According to PBEsol, rhodium incorporated on the iridium sublattice in A15 Ti<sub>3</sub>Ir (space group Pm-3n, No. 223) (1/8 substitution) has a substitution energy E<sub>sub</sub> of 0.58 eV.

At the PET-OMat-S (machine-learned potential) level, antimony incorporated on the germanium sublattice in Sr<sub>2</sub>Rh<sub>5</sub>Ge<sub>4</sub> (space group Fmmm, No. 69) (1/12 substitution) shows a substitution energy E<sub>sub</sub> of 0.24 eV.

At the LDA level, Cd substituting for Sn in Y3SnC (space group Pm-3m) (1 in 8) (remark: doubtful: it includes the strain energy of another functional's geometry) shows a substitution energy E<sub>sub</sub> of 1.21 eV.

At the PBEsol level, Mo substituting for Nb in Ca2Nb2O7 (space group Fd-3m) (1 in 8) shows a substitution energy E<sub>sub</sub> of 3.18 eV.

At the r²SCAN+D3(BJ)-ATM level, gallium incorporated on the aluminum sublattice (5-fold site) in Ca<sub>2</sub>Pt<sub>4</sub>Al<sub>3</sub>Si (space group P-4m2, No. 115) (1/12 substitution) shows a substitution energy E<sub>sub</sub> of 0.28 eV.

According to N12, Te substituting for Sb in Th3Sb4 (space group I-43d) (1 in 16) (remark: doubtful) has a substitution energy E<sub>sub</sub> of -0.41 eV.

At the r²SCAN+SOC level, tin incorporated on the magnesium sublattice in Mg<sub>2</sub>WRh<sub>3</sub> (space group P4/mmm, No. 123) (1/8 substitution) shows a substitution energy E<sub>sub</sub> of -0.67 eV.

At the LDA level, Nb substituting for Mo (site 2 of 2) in TiMoC (space group R3m) (1 in 8) (remark: doubtful: it includes the strain energy of another functional's geometry) shows a substitution energy E<sub>sub</sub> of -0.18 eV.

According to HSE06, vanadium incorporated on the chromium sublattice (site 1 of 2) in AgBiCr<sub>2</sub>O<sub>8</sub> (space group I-4, No. 82) (1/8 substitution) (remark: doubtful: it includes the strain energy of another functional's geometry) has a substitution energy E<sub>sub</sub> of -1.49 eV.

According to HSE06+D3(BJ), aluminum incorporated on the indium sublattice (site 2 of 2) in epsilon-InSe (space group P-6m2, No. 187) (1/16 substitution) has a substitution energy E<sub>sub</sub> of -0.35 eV.

According to MACE-MPA-0 (machine-learned potential), N substituting for O in Cu6InO8 (space group I4/mmm) (1 in 16) has a substitution energy E<sub>sub</sub> of 3.21 eV.

At the SOGGA11 level, selenium incorporated on the antimony sublattice (site 3 of 3) in InGa<sub>4</sub>As<sub>2</sub>Sb<sub>3</sub> (space group R3m, No. 160) (1/9 substitution) (remark: doubtful: it includes the strain energy of another functional's geometry) shows a substitution energy E<sub>sub</sub> of 0.02 eV.

According to r²SCAN+rVV10, nickel incorporated on the silver sublattice (8-fold site) in Mg<sub>5</sub>Ag<sub>4</sub>Cu (space group P4/mmm, No. 123) (1/16 substitution) (remark: doubtful: it includes the strain energy of another functional's geometry) has a substitution energy E<sub>sub</sub> of 0.46 eV.

At the r2SCAN level, nitrogen incorporated on the carbon sublattice (next to 3 Ta and 3 V) in TiTa<sub>2</sub>VC<sub>3</sub> (space group R3m, No. 160) (1/12 substitution) shows a substitution energy E<sub>sub</sub> of -1.09 eV.

At the PET-OMat-S (machine-learned potential) level, iodine incorporated on the selenium sublattice (site 4 of 4) in SnGe<sub>3</sub>Se<sub>8</sub> (space group C2, No. 5) (1/24 substitution) shows a substitution energy E<sub>sub</sub> of 0.43 eV.

According to vdW-DF-cx, sulfur incorporated on the germanium sublattice (5-fold site) in high-temperature Ru<sub>2</sub>Ge<sub>3</sub> (1/24 substitution) (remark: doubtful: it includes the strain energy of another functional's geometry) has a substitution energy E<sub>sub</sub> of 1.32 eV.

At the PBEsol level, gold incorporated on the nickel sublattice in NiAgCu<sub>2</sub> (space group P4/mmm, No. 123) (1/8 substitution) shows a substitution energy E<sub>sub</sub> of -0.19 eV.

According to r²SCAN+D3(BJ)+SOC, tungsten incorporated on the tantalum sublattice (site 2 of 2) in HfTaNbC<sub>3</sub> (space group P4mm, No. 99) (1/8 substitution) (remark: doubtful: it includes the strain energy of another functional's geometry) has a substitution energy E<sub>sub</sub> of 1.96 eV.

According to HSE06+D3(BJ), bismuth incorporated on the platinum sublattice (site 2 of 2) in ZrTa<sub>2</sub>Pt<sub>2</sub>Se<sub>10</sub> (space group P3m1, No. 156) (1/6 substitution) (remark: doubtful: it includes the strain energy of another functional's geometry) has a substitution energy E<sub>sub</sub> of 1.68 eV.

According to HSE06, germanium incorporated on the antimony sublattice in K<sub>2</sub>Pb<sub>2</sub>AsSb (space group P3m1, No. 156) (1/4 substitution) (remark: doubtful: it includes the strain energy of another functional's geometry) has a substitution energy E<sub>sub</sub> of 1.26 eV.

According to PBEsol, lanthanum incorporated on the yttrium sublattice in YAu<sub>8</sub>Al<sub>2</sub> (space group C2/m, No. 12) (1/4 substitution) has a substitution energy E<sub>sub</sub> of 0.25 eV.

At the vdW-DF2 level, phosphorus incorporated on the selenium sublattice (next to 2 Cd and 2 Hg) in Cd<sub>2</sub>HgSe<sub>2</sub>Te (space group Cm, No. 8) (1/12 substitution) (remark: doubtful: it includes the strain energy of another functional's geometry) shows a substitution energy E<sub>sub</sub> of 1.47 eV.

At the HSE06 level, potassium incorporated on the sodium sublattice in NaGaCl<sub>4</sub> (space group P2<sub>1</sub>2<sub>1</sub>2<sub>1</sub>, No. 19) (1/4 substitution) (remark: doubtful: it includes the strain energy of another functional's geometry) shows a substitution energy E<sub>sub</sub> of -0.59 eV.

According to PBEsol, hafnium incorporated on the vanadium sublattice in MgV<sub>2</sub>O<sub>4</sub> (space group I4<sub>1</sub>/amd, No. 141) (1/8 substitution) (remark: doubtful) has a substitution energy E<sub>sub</sub> of -2.30 eV.

According to PET-OMat-S (machine-learned potential), Al substituting for Si (site 2 of 4) in Ge3Si2 (space group Imm2) (1 in 20) has a substitution energy E<sub>sub</sub> of 0.19 eV.

At the r²SCAN+D4 level, thallium incorporated on the cadmium sublattice (site 2 of 4) in Cd<sub>4</sub>S<sub>3</sub>Te (space group Pm, No. 6) (1/16 substitution) shows a substitution energy E<sub>sub</sub> of 1.44 eV.

At the HSE06 level, platinum incorporated on the palladium sublattice in PdAgZn<sub>2</sub> (space group Fm-3m, No. 225) (1/8 substitution) shows a substitution energy E<sub>sub</sub> of -0.07 eV.

According to r2SCAN, iodine incorporated on the selenium sublattice (site 3 of 5) in Pb<sub>2</sub>Sn<sub>4</sub>SSe<sub>5</sub> (space group P1, No. 1) (1/10 substitution) has a substitution energy E<sub>sub</sub> of 0.79 eV.

At the optB88-vdW level, Rh substituting for Co in YCo2AlC (space group Cmcm) (1 in 12) (remark: doubtful: it includes the strain energy of another functional's geometry) shows a substitution energy E<sub>sub</sub> of -0.48 eV.

According to PBEsol, gadolinium incorporated on the barium sublattice in Ruddlesden-Popper Ba<sub>2</sub>ZrO<sub>4</sub> (1/10 substitution) has a substitution energy E<sub>sub</sub> of 0.61 eV.

According to SCAN+rVV10, lead incorporated on the lithium sublattice in LiCl (space group F-43m, No. 216) (1/27 substitution) (remark: doubtful: it includes the strain energy of another functional's geometry) has a substitution energy E<sub>sub</sub> of 5.14 eV.

At the r²SCAN+SOC level, Zn substituting for Si in TcSi (space group P213) (1 in 16) (remark: doubtful: it includes the strain energy of another functional's geometry) shows a substitution energy E<sub>sub</sub> of 1.55 eV.